Calculated properties

* orthorhombic PtSi(010) surface [Pnma], t_film = 5.4 Å: DFT-PBE surface energy 1.40 J/m^2
* hafnium molybdenum silicide (HfMoSi) [Pnma], (001) face, t_film = 12.3 Å: DFT-PBE surface energy 2.40 J/m^2
* Fe2CoNi [P4/mmm], (110) surface, 6.1 Å film: DFT-PBEsol (remark: doubtful: the cell's symmetry or starting geometry may have kept it from a lower structure) surface energy 2.29 J/m^2
* α-CsCl(110) surface [Pm-3m], t_film = 5.6 Å: RPBE (remark: doubtful: it includes the strain energy of another functional's geometry) surface energy 0.07 J/m^2
* GeZrO4(010) surface [Cmmm], t_film = 10.0 Å: DFT (r2SCAN) surface energy 1.39 J/m^2
* CoCuSi2 [Pmn21], (100) surface, 10.2 Å film: DFT-PBE (remark: doubtful: it includes the strain energy of another functional's geometry) surface energy 1.71 J/m^2
* Mn-Co compound MnCo2 [P-3m1], (0001) face, t_film = 6.0 Å: PET-OMat-S (machine-learned potential) surface energy 2.17 J/m^2
* Re(0001) surface [P6_3/mmc], t_film = 15.7 Å: WC surface energy 2.99 J/m^2
* InGaP2 [P3m1], (11-20) surface, 8.0 Å film: DFT-PBEsol surface energy 0.61 J/m^2
* CoPtGe2 [Pmn21], (100) surface, 3.6 Å film: DFT-PBE surface energy 1.09 J/m^2
* rhombohedral GeSe(11-20) surface [R3m], t_film = 3.9 Å: DFT-PBEsol surface energy 0.29 J/m^2
* titanium niobium oxide (TiNbO4) [I-4m2], (100) face, t_film = 3.9 Å: DFT-PBEsol surface energy 0.60 J/m^2
* α-cristobalite SiO2(100) surface [P4_12_12], t_film = 10.1 Å: DFT-PBEsol surface energy 2.05 J/m^2; vs expt.: SiO2 (amorphous): mean surface energy = 0.259 J/m² (296 K, heat of solution)
* TiPdSi2 [Pmc21], (010) surface, 14.3 Å film: AM05 (remark: doubtful: it includes the strain energy of another functional's geometry) surface energy 1.63 J/m^2
* Co-Fe compound Co3Fe [Pm-3m], (111) face, t_film = 8.0 Å: EAM (force field) surface energy 1.81 J/m^2
* B3 MgO(110) surface, t_film = 4.9 Å: DFT-PBEsol (remark: doubtful: it includes the strain energy of another functional's geometry) surface energy 1.41 J/m^2; vs expt.: MgO (Fm-3m): mean surface energy = 1 J/m² (298 K, in vacuum or inert gas)
* In3Ga2P3As2 [R3m], (11-20) surface, 6.1 Å film: PET-OMat-S (machine-learned potential) surface energy 0.56 J/m^2
* ordered Cd0.2Hg0.2Zn0.6S(11-20) surface [R3m], t_film = 3.9 Å: rev-vdW-DF2 (remark: doubtful: it includes the strain energy of another functional's geometry) surface energy 0.41 J/m^2
* body-centered cubic Nb(001) surface, t_film = 8.2 Å: CHGNet 0.3.0 (machine-learned potential) surface energy 1.96 J/m^2; vs expt.: Nb (Im-3m): mean surface energy = 2.21 J/m² (at melting point, in vacuum, zero creep)
* P2-NaCoO2(11-20) surface [P6_3/mmc], t_film = 5.9 Å: vdW-DF-cx (remark: doubtful: it includes the strain energy of another functional's geometry) surface energy 1.78 J/m^2
* Pt2Al3 [P-3m1], (10-10) surface, 3.6 Å film: DFT-PBE (remark: doubtful: it includes the strain energy of another functional's geometry) surface energy 1.84 J/m^2
* lutetium gallium oxide (LuGaO3) [R3c], (11-20) face, t_film = 5.4 Å: DFT (r2SCAN) surface energy 1.29 J/m^2
* Al-Ag compound Al3Ag [Pm-3m], (111) face, t_film = 9.3 Å: PBE+D3 (remark: doubtful: it includes the strain energy of another functional's geometry) surface energy 0.90 J/m^2
* ordered CuGa0.5Al0.5O2(10-10) surface [P-3m1], t_film = 5.0 Å: DFT-PBEsol surface energy 0.85 J/m^2